Computed values

formula  system  method  remark  vertical detachment energy of the anion (weakly bound fragments) [eV]
gaseous RhCp(CO)(thf)  name: carbonyl(cyclopentadienyl)(tetrahydrofuran)rhodium  r2SCAN-D4//ωB97X-D3(BJ)  not checked against measurements; lacks the spin-orbit correction  2.05
gaseous Fe(C2Me2)(CO)4  name: (2-butyne)tetracarbonyliron  ωB97M-V//ωB97X-D3(BJ)  not checked against measurements  2.69